Calculated properties

Within DFT-PBE, wurtzite carborundum is found to have an energy relative to the P3m1 phase of 2.58 meV/atom.